Computed values

Within PBEsol, Pd4InSn2Sb [I4/mmm] (remark: doubtful) is found to have a mean density of states in a window of roughly ±0.2 eV centred on E_F of 0.561 states/eV per atom.

orthorhombic CZGeS (Cu2ZnGeS4) [Ama2] (biaxially strained by +1.5% in the (100) plane) was studied in PBEsol, where its mean atomic volume equals 18.7 Å^3/atom.